First-principles data

Within r2SCAN+rVV10, Ag3Cu2AuIn2 (space group Pmm2) (remark: doubtful: it includes the strain energy of another functional's geometry) is found to have a mixing enthalpy with respect to Pmm2 Ag$_{3}$Cu$_{3}$In$_{2}$ and Pmm2 Ag$_{3}$Au$_{3}$In$_{2}$ of -11.67 meV atom⁻¹.